Formula & Method & Remark & Result \\
\hline
zinc-blende BN(110) covered by trigonal CaZn2As2(0001) & r²SCAN+rVV10 & - & W_sep 0.723 J/m²; shortest nearest-neighbour distance across the interface 2.13 Å; potential step due to the interface dipole 0.109 eV \\
orthorhombic Bi2GeO5(100) covered by orthorhombic La3TaO7(100) & r²SCAN+rVV10 & - & W_sep 1.39 J/m²; shortest nearest-neighbour distance across the interface 2.06 Å; potential step due to the interface dipole -3.15 eV \\
2L-NaW2O2Br6 & r²SCAN+rVV10 & - & work of separation W_sep 0.242 J/m²; shear stiffness K_s 18.3 GPa/nm; vertical gap between the layers' outermost atomic centres 2.35 Å \\
Pnma Pt2Ge3(100) on F-43m YNiSb(110) & r²SCAN+rVV10 & this method failed a lab check: work of separation & W_sep 2.54 J/m² \\
Ni(111) on LiYF4(112) (scheelite structure) & r²SCAN+rVV10 & this method failed a lab check: a work of adhesion's change between two substrates & W_sep 0.600 J/m²; adhesion work (no more than twice the surface energy of the metal) 0.596 J/m²; angle of contact 139 degrees \\
tetragonal La2O2Te(103) covered by tetragonal TaAs(101), coincidence cell 2 & r²SCAN+rVV10 & this method failed a lab check: work of separation & W_sep 1.08 J/m² \\
P4/mbm Nb3B2(100) on I41/amd YSi2(001) & r²SCAN+rVV10 & - & W_sep 4.00 J/m²; shortest nearest-neighbour distance across the interface 2.01 Å; work function difference (film minus the substrate) -1.04 eV \\
zinc-blende BN(111)B covered by hexagonal AgCoO2(0001) & r²SCAN+rVV10 & - & W_sep 1.27 J/m²; shortest nearest-neighbour distance across the interface 2.05 Å; potential step due to the interface dipole -0.622 eV \\
cubic SrO(100) covered by orthorhombic V6Si5(010) & r²SCAN+rVV10 & this method failed a lab check: work of separation & W_sep 1.09 J/m² \\
orthorhombic NiGe(001) covered by hexagonal Mg(0001) & r²SCAN+rVV10 & - & W_sep 2.16 J/m²; shortest nearest-neighbour distance across the interface 2.62 Å; work function difference (film minus the substrate) -0.680 eV \\
orthorhombic CaSnO3(100) covered by rutile-type CoF2(100), coincidence cell 2 & r²SCAN+rVV10 & - & W_sep 1.91 J/m²; shortest nearest-neighbour distance across the interface 1.87 Å; potential step due to the interface dipole 0.423 eV \\
monoclinic Ta2Te3(20-1) covered by CsCl-type VTc(110) & r²SCAN+rVV10 & - & W_sep 1.69 J/m²; shortest nearest-neighbour distance across the interface 2.62 Å; work function difference (film minus the substrate) -0.153 eV \\